We ran r2SCAN on Y$_2$Rh$_3$GaGe$_4$ (space group P$\bar{4}$m2, #115) and found that its energy of formation is -0.78 eV/atom.
We ran r2SCAN on Sr$_3$InAlSi$_2$ (space group Imm2, #44) and found that its states at the Fermi level is 0.27 per eV per atom.
We ran r2SCAN on TiVMnCo (space group F$\bar{4}$3m, #216) and found that its volume is 12.4 Å³/atom.
When InGa$_5$ (space group Cmmm, #65) is calculated with r2SCAN, the states at the Fermi level is 0.34 per eV per atom.
When Hf$_3$ZrAu$_2$ (space group P4mm, #99) is calculated with r2SCAN, the nearest neighbours (Hf–Au) is 2.92 Å and the nearest neighbours (Zr–Au) is 3.04 Å.
When ZnInGa$_6$ (space group Pmm2, #25) is calculated with r2SCAN, the mean Bader basin volume (Zn) is 17.7 Å³, the mean Bader basin volume (In) is 25.0 Å³ and the mean Bader basin volume (Ga) is 20.6 Å³.
When HfZrMnFe (space group F$\bar{4}$3m, #216) is calculated with r2SCAN, the colour CIELAB (L*) is 70, the colour CIELAB (a*) is 0.00, the colour CIELAB (b*) is -4 and the colour CIELAB (C*) is 4.
We ran r2SCAN on Y$_2$CBi (space group P6$_3$/mmc, #194) and found that its states at Fermi level with spin-orbit coupling is 0.29 per eV per atom.
When Y$_2$RhPt$_9$ (space group P4/mmm, #123) is calculated with r2SCAN, the states at the Fermi level is 0.84 per eV per atom.
When NbV$_2$Ga$_3$ (space group Cmmm, #65) is calculated with r2SCAN, the net moment is 0.00 μB/atom.
We ran r2SCAN on V$_5$Al$_2$ (space group C2/m, #12) and found that its resistivity times mean free path along worst axis is 58.5 ×10⁻¹⁶ Ω m².
When In$_5$Ti$_2$Cl$_{12}$ (space group C2/m, #12) is calculated with r²SCAN+U+rVV10, the electrons per atom (filled shells, In 5s) is 1.7, the band centre from the valence band top (filled shells, In 5s) is -3.58 eV, the electrons per atom (filled shells, In 5p) is 0.9, the electrons per atom (filled shells, Ti 3d) is 2.4, the band centre from the valence band top (filled shells, Ti 3d) is -3.79 eV and the electrons per atom (filled shells, Cl 3p) is 5.4.
We ran r²SCAN+rVV10 on Ta$_2$Te$_3$ (space group C2/m, #12) and found that its elastic constant (C46) is 3.5 GPa.
When V2Ru3 (space group I4/mmm) is calculated with r2SCAN, the bulk modulus is 260 GPa.
When La$_2$Pd$_6$Ge (space group R$\bar{3}$m, #166) is calculated with r2SCAN, the unscreened plasma energy of free electrons is 3.79 eV, the least unscreened plasma energy over polarisations is 3.22 eV, the lowest plasmon is 10.76 eV, the sunlight absorbed by an opaque piece is 47 %, the daylight through a 10 nm film is 25 % and the width of hyperbolic range is 0.00 eV.
When Cs$_2$GaCrF$_6$ (space group Fm$\bar{3}$m, #225) is calculated with r²SCAN+U, the nearest neighbours (Cr–F) is 1.93 Å, the nearest neighbours (Ga–F) is 2.55 Å and the nearest neighbours (Cs–F) is 3.18 Å.
When GdRh$_2$Si$_2$ (space group I4/mmm, #139) is calculated with r2SCAN, the permittivity at 633 nm (ε1) is -1.6 and the permittivity at 633 nm (ε2) is 16.
We ran r2SCAN on Mg$_3$Rh$_2$In (space group Cmmm, #65) and found that its unscreened plasma energy of free electrons is 4.73 eV, its least unscreened plasma energy over polarisations is 3.39 eV, its lowest plasmon is 13.52 eV, its plasmonic quality −ε1/ε2 at 633 nm is 0.24, its sunlight absorbed by an opaque piece is 42 % and its daylight through a 10 nm film is 36 %.
When Mg2In3Bi (space group P-1) is calculated with r2SCAN, the states at the Fermi level is 0.35 per eV per atom.
We ran r2SCAN on Ca2Ni4InSn3 (space group P-4m2) and found that its states at Fermi level with spin-orbit coupling is 0.59 per eV per atom.
We ran r2SCAN on Sc4Sb2N (space group I4/mmm) and found that its states at Fermi level with spin-orbit coupling is 0.75 per eV per atom.
When Rb3Tm2Cu4Br13 (space group Pn-3) is calculated with r²SCAN+rVV10, the bulk modulus is 26 GPa.
When CaCu$_2$ZnSi (space group Imm2, #44) is calculated with r2SCAN, the shear modulus is 31.1 GPa, the Young's modulus is 83.0 GPa, the Poisson ratio is 0.34, the density is 5.16 g/cm³, the hydrostatic bulk modulus is 84.3 GPa and the universal anisotropy index is 1.0.
When Y$_3$ScSe$_6$ (space group R$\bar{3}$, #148) is calculated with r²SCAN+rVV10, the theoretical band gap is 2.37 eV.
We ran r²SCAN+rVV10 on KCdAs (space group P4/nmm, #129) and found that its field gradient Vzz (K) is 0.27 ×10²¹ V/m², its field gradient's asymmetry (K) is 0.00, its quadrupole coupling size (K) is 0.395 MHz, its highest NQR line (K) is 0.197 MHz, its field gradient Vzz (Cd) is -0.67 ×10²¹ V/m² and its field gradient's asymmetry (Cd) is 0.00.
We ran r²SCAN shifted to the HSE06 gap on NaNp5S8 (space group I-4) and found that its theoretical onset above band gap is 0.05 eV, its onset of direct absorption at 10 per μm is 2.11 eV, its direct absorption at 589 nm is 9.5 per μm and its efficiency of an ideal solar cell 0.5 μm thick by direct absorption is 23.1 %.
When TiNi$_5$Al$_4$ (space group P4/mmm, #123) is calculated with r2SCAN, the plasma frequency is 5.70 eV, the rms Fermi velocity is 5.03 ×10⁵ m/s, the resistivity times mean free path is 8.13 ×10⁻¹⁶ Ω m², the lowest plasma frequency is 4.93 eV, the highest plasma frequency is 6.05 eV and the resistivity times mean free path along best axis is 7.13 ×10⁻¹⁶ Ω m².
We ran r2SCAN on Pd$_5$GaAl$_2$ (space group Pbam, #55) and found that its electrons per atom (filled shells, Pd 4d) is 9.3, its band centre from the Fermi level (filled shells, Pd 4d) is -3.68 eV, its electrons per atom (filled shells, Ga 4s) is 1.1, its band centre from the Fermi level (filled shells, Ga 4s) is -7.71 eV, its electrons per atom (filled shells, Ga 4p) is 2.2 and its band centre from the Fermi level (filled shells, Ga 4p) is -4.17 eV.
We ran r²SCAN+rVV10 on Ca$_2$IrAl (space group R3m, #160) and found that its wavelength (dip in reflectance) is 610 nm and its reflectance (dip in reflectance) is 36 %.
We ran r2SCAN on Rb$_2$Tl$_2$PtO$_6$ (space group C2/m, #12) and found that its electron mass (at 16° from c) is 0.59 m_e and its electron mass (across that direction) is 0.66 m_e.
We ran HSE06 on Sr3Lu2O6 (space group I4/mmm) and found that its theoretical least direct gap is 4.35 eV, its theoretical band gap with spin-orbit coupling is 4.23 eV and its theoretical least direct gap with spin-orbit coupling is 4.26 eV.
We ran r2SCAN on Np(SO$_4$)$_2$ (space group C2/m, #12) and found that its energy of formation is -1.95 eV/atom.